Calculated properties

1. cyclo[CCHCH2CHCHCHCH2CH]* → cyclo[CCCH2CHCHCHCH2CH]* + H* on Rh(111): rev-vdW-DF2 (remark: this method missed its lab check) E_TS − E_IS, with the adsorbed reactant as initial state 0.45 eV
2. bond scission of adsorbed SiHCl3 that gives SiHCl2* and Cl* on molybdenum (110): rev-vdW-DF2 (remark: this method missed its lab check; the path may rise further; it probably has a faster way to split; only an estimate, as no saddle converged; further bonds break past the saddle) E_TS − E_IS, with the adsorbed reactant as initial state 0.15 eV, transition-state energy relative to the gas-phase reactant -0.48 eV
3. CH2CCH2* → CH2C* + CH2* reaction on nickel-terminated δ-Ni2Si(100) (axes b < a < c): r²SCAN+rVV10//rev-vdW-DF2 (remark: the same calculation in rev-vdW-DF2 missed its lab check) E_TS − E_IS, with the adsorbed reactant as initial state 0.97 eV, transition-state energy relative to the gas-phase reactant -1.00 eV
4. the reaction cyclo[C(C(C)(CH3))CHCHC(CH2)CHCH]* → cyclo[C(C(C)(CH2))CHCHC(CH2)CHCH]* + H* on Ru(0001): r²SCAN+rVV10//rev-vdW-DF2 (remark: the same calculation in rev-vdW-DF2 missed its lab check) E_TS − E_IS, with the adsorbed reactant as initial state 0.79 eV
5. surface reaction SiH2Cl2* → SiHCl2* + H* on the silicon-terminated (111) face of C54-phase TiSi2 at an initial N(CH3)2 coverage of 3.7 per nm², 1.36 nm² surface supercell: r²SCAN+rVV10//rev-vdW-DF2 (remark: the same calculation in rev-vdW-DF2 missed its lab check on clean surfaces' barriers; an adsorbed state may be short-lived; it may split as it lands; the layer rearranges into a higher form than its reference, and a lower one may exist) E_TS − E_IS, with the adsorbed reactant as initial state 0.44 eV
6. bond scission of adsorbed CFO that gives CO* and F* on iridium (111): r²SCAN+rVV10//rev-vdW-DF2 (remark: the same calculation in rev-vdW-DF2 missed its lab check) E_TS − E_IS, with the adsorbed reactant as initial state 0.36 eV
7. the reaction W(CH3)3(CH)* → W(CH3)3* + CH* on W(110): optB88-vdW//rev-vdW-DF2 (remark: the same calculation in rev-vdW-DF2 missed its lab check) E_TS − E_IS, with the adsorbed reactant as initial state 0.54 eV